DFT results

- CdZnS2 (space group Pna21, no. 33): Stillinger-Weber (force field) volume 22 Å³ per atom
- IrIn2, (110)-oriented slab, about 9 Å thick, with Sn for the outermost In: HSE06 (remark: doubtful) density of states within about 0.2 eV of the Fermi level 0.417 states/eV per atom
- Ge6C (space group R3m, no. 160), neutral Ge-site vacancy (VGe) (site 2 of 12), 42-atom cell: HSE12s density of states within about 0.4 eV of the Fermi level 0.156 states/eV per atom
- diiron silicide (Fe2Si) (space group P-3m1, no. 164), Sn-on-Si substitution (SnSi), 1 in 12: PBEsol substitution energy 2.6 eV
- NbCoAl (space group I4mm), Hf substituting for Nb, 1 in 9: PET-OMat-S (machine-learned potential) substitution energy -0.2 eV
- NbWMo4 (100) surface (space group Cmm2, no. 35), 9.5 Å film: mBEEF work function 3.9 eV
- KMoPO5Cl (100) surface (space group P4/nmm, no. 129), 6.4 Å film: rMS-RPBEl magnetic moment 0.1 μB per atom
- NbNi4P2 (001) surface (space group P42/mnm, no. 136), 7.0 Å film: SOGGA (remark: doubtful: it includes the strain energy of another functional's geometry) surface energy 2.5 J/m²
- Mg2Zn4S5N (space group Cm), middle pair: HSE06 (remark: doubtful: it includes the strain energy of another functional's geometry) interaction energy of the pair (negative for attraction) -0.205 eV
- TiS2 (space group P63mc), sheet, 1 layer: LDA density of states within about 0.2 eV of the Fermi level 0.214 states/eV per atom
- Pd9NiIn2 (space group P4/mmm), Ag substituting for Pd (site 3 of 4), 1 in 18: PBEsol (remark: doubtful) spin polarisation near the Fermi level -15.30 %, net spin moment of the cell 1.809 μB, largest spin moment on one atom 0.465 μB
- Ga4P3As (space group Pm, no. 6), Al-on-Ga substitution (AlGa) (site 1 of 4), 1 in 16: r²SCAN lattice constant a 6.726 Å, lattice constant b 3.883 Å, lattice constant c 6.820 Å, mean distance from the doped site to its 4 nearest neighbours 2.411 Å, change in volume per atom 0.188 %
- Ti8Ta (space group I4/mmm, no. 139): r2SCAN+D3(BJ)-ATM density of states within about 0.2 eV of the Fermi level 1.471 states/eV per atom
- ZrNbAl4 (space group F-43m), Hf substituting for Zr, 1 in 4: OFR2 density of states within about 0.4 eV of the Fermi level 0.422 states/eV per atom
- ZrCuAl2 (space group P4/mmm, no. 123), neutral Zr-on-Cu antisite defect (ZrCu), 32-atom cell: SG4 density of states within about 0.4 eV of the Fermi level 0.389 states/eV per atom
- AuCu2SiS4 (100) surface (space group I-42m, no. 121), 10.7 Å film: r²SCAN surface energy 0.5 J/m²
- KSnF3 (space group R-3), (10-11) surface, 16.0 Å film: r²SCAN computed band gap 4.0 eV
- Sc3Mo4 (100) surface (space group I4/mmm, no. 139), 7.9 Å film: HSE06 (remark: doubtful: it includes the strain energy of another functional's geometry) surface energy 2.3 J/m²
- RuCo2Ni (space group P-6m2, no. 187), Fe-on-Ru substitution (FeRu), 1 in 9: N12 (remark: doubtful) net spin moment of the cell 32.16 μB
- HfAuZn4 (space group P6/mmm, no. 191): r²SCAN density of states within about 0.2 eV of the Fermi level 0.341 states/eV per atom
- V8Mo (100) surface (space group I4/mmm, no. 139), 13.4 Å film: SevenNet-0 (machine-learned potential) surface energy 3.0 J/m²
- RbTl4AgO2S (space group P4/mmm, no. 123): r²SCAN density 6.899 g/cm³, mean distance to the nearest neighbour 2.546 Å, lattice constant a 5.138 Å, lattice constant c 9.799 Å, mean distance from Rb to its 2 nearest neighbours 2.881 Å, mean distance from Tl to its 2 nearest neighbours 2.624 Å
- CoCu2Al4 (space group R-3m): PBEsol computed band gap 0.0 eV
- Sc4ZrCu (space group P4/mmm, no. 123), neutral Sc-site vacancy (VSc) (12-fold site), 24-atom cell, from the pure elements: LDA (remark: doubtful: it includes the strain energy of another functional's geometry) formation energy 2.3 eV
- BaLaS2F (100) surface (space group P4/nmm, no. 129), 8.3 Å film: PBEsol+D3(BJ) ionization energy 4.9 eV
- Co8Pt (space group I4/mmm, no. 139): PBEsol computed band gap 0.0 eV
- Ba3Sr3SnPb2Ge3 (space group C2, no. 5): PET-OMAD-S (machine-learned potential) shear modulus (Hill average) 16.13 GPa, Young's modulus (Hill average) 40.82 GPa, highest zone-centre vibration of the computed cell 162.3 cm⁻¹, energy of mixing from BaSrSnGe and BaSrPbGe in the Amm2 structure 0.164 meV/atom, Poisson's ratio (Hill average) 0.265, longitudinal speed of sound in a polycrystal 2.939 km/s
- BeHgS2 (space group R3m, no. 160), neutral Hg self-interstitial (Hg_i), 28-atom cell, from the pure elements: r²SCAN formation energy 2.6 eV
- SrCa5SSe3Te2 (space group Cm, no. 8): r²SCAN volume 29 Å³ per atom
- Ac2S2Te (11-20) surface (space group P-3m1, no. 164), 9.7 Å film: r2SCAN+SOC surface energy 0.7 J/m²
- CdNiF4, (010) film, about 10 Å thick ({110} on the underlying tetragonal axes), with Cl for the outermost F: PBEsol largest spin moment on one atom 1.672 μB
- Nb5B2P (space group I4/mcm, no. 140): PET-OMat-S (machine-learned potential) shear modulus (Hill average) 148.6 GPa, Young's modulus (Hill average) 364.3 GPa, elastic constant C11 437.2 GPa, elastic constant C12 108.1 GPa, elastic constant C13 131.2 GPa, elastic constant C33 378.0 GPa